y-YDS / r2SCAN+rVV10 / elastic Debye temperature 558.0 K
Zr2AlKO6 [Amm2, no. 38] / HSE06@PBE / calculated band gap 4.8 eV
NiPd2PtSi4 [Pm, no. 6] / DFT-PBE / energy of formation -0.6 eV/atom
PbAg [Pm-3m, no. 221] / vdW-DF-C09 / volume 23 Å³/atom